Simulation summary

Ba4Al5 (10-11) surface (space group P63/mmc), top layer Ba, then Al (out of 3 Al), Ba, Al, Al, Ba, 2 Al (out of 3 Al) and Ba
functional: r2SCAN
work function φ: 2.12 eV

Ba2HfSe2S2 (space group I4/mmm), Hf_Ba center, under the most favorable growth conditions for the defect
functional: r²SCAN+rVV10 with HSE06 band edges
remark: further charges may be stable
energy of defect formation with the Fermi level at the gap centre: -0.44 eV

SrCuAs2O7 (space group P21/c), V_As^{0} center, Wyckoff position 4e at (0.33, 0.19, 0.01), As-rich limit
functional: r2SCAN
energy of formation: 7.64 eV

GdVxTi1−xO3 (x = 0.375) (space group Pnma), randomly substituted solid solution
functional: HSE06
calculated E_g: 0.92 eV

RbPt2S3 (space group R-3m), Rb vacancy, in the growth that favours it most
functional: r²SCAN with HSE06 band edges
remark: further charges may be stable
defect formation energy ΔH_D,q (q = 0, E_F = E_V): 1.18 eV
defect formation energy ΔH_D,q (q = -1, E_F = E_V): 1.39 eV

Sc3MgO (111) surface (space group Pm-3m), top layer a half-occupied layer of O, then Sc3Mg
functional: r2SCAN
work function φ: 4.06 eV

KCaBe2(BO3)2F (11-20) surface (space group P-31c), top layer O, then O and O
functional: r2SCAN
energy of occupied surface states above the valence band maximum: 1.38 eV
half the trace of the surface stress tensor (tensile positive): 0.4 N/m

hexagonal diamond Si (space group P63/mmc), (10-10) surface, ending in Si over Si, from the bulk band edges
functional: r2SCAN
ionization potential (IP): 4.72 eV
expt.: Si (Fd-3m): ionisation energy 5.33 eV